Simulation summary

BaY2Zr (space group P-6m2); TPSS; calculated band gap E_g: 0.00 eV
wurtzite cuprous chloride; PBE+D4; incompressibility: 52 GPa [measured: CuCl (sphalerite, F-43m): bulk modulus 39.3 GPa]